Computed values

We ran HSE on Ca on Y's site next to Si on Y's site in cubic Y2O3 in Ia-3 and found that its Eb (> 0 is attractive) for Fermi energy at mid-gap is 0.46 eV and its Eb (> 0 is attractive) for neutral pair from neutral constituents is 4.81 eV.